monoclinic HfO₂, sulfur atom occupying an oxygen lattice site, on the O site with 3 Hf neighbours at a mean 2.08 Å, net spin 1 μB at charge +5 and 0 μB at charge +4 by r²SCAN (remark: it has rearranged away from the named sites; one charge is never the lowest (negative U); the same atoms are lower as another defect; an unsure charge correction; one charge would lose its carrier to a band; the host also self-traps holes; such energies were too low in their lab check) -> optical ionization energy (vertical) for hole detrapping from charge +5 0.88 eV